Simulation summary

LiCaBO3 in P-62m by r2SCAN meta-GGA -> magnetization M 0.00 Bohr magnetons per atom
AgGaP2Se6 in P-31c by r²SCAN+rVV10 -> ρ 5.03 g/cm³, decomposition energy (negative if stable) 6 meV atom⁻¹, cohesive energy 3.22 eV per atom [expt.: AgGaP2Se6 (β, trigonal): density 5.05 g/cm³ (calculated from lattice parameters, X-ray density)]
ThIrPtB in P3212 by r2SCAN meta-GGA -> calculated energy gap 0.00 eV
MnF3 in C2/c, transition: Curie by r²SCAN+U fit to orders, mean field -> mean-field T_C from exchange constants fitted to the energies of magnetic configurations 216 K